Computed values

| compound | symmetry | system | theory | calculated band-gap energy [eV] |
|---|---|---|---|---|
| SrHg2In2 | I4/mmm, no. 139 | with the lattice vectors of SrHg2Al2 | r2SCAN | 0.00 |